Q: What does r2SCAN ΔSCF on r2SCAN+rVV10 geometries give for a surface Cu atom (bonded to 9 Cu, and to O of the adsorbate; 0.1 Å above the adsorbate-free surface's top heavy atom; one of 2 alike) beside intact adsorbed MoO2Cl2 on clean Cu(111) (surface concentration Γ = 1.14 nm⁻²) (remark: its lab check passed, but had no case like this; partly dissociated, with a bond stretched by over 18%; at best metastable, as a reacted form is lower)?
A: The Cu 2p3/2 BE (vs. E_F, one-point calibration to experiment) is 932.56 eV, the Cu 2p3/2 binding energy shift relative to the substrate peak is -0.24 eV, the initial-state Cu 2p3/2 chemical shift referenced to the substrate signal is -0.32 eV and the Cu 2p3/2 XPS shift due to final-state effects, measured from the substrate's own peak is 0.08 eV.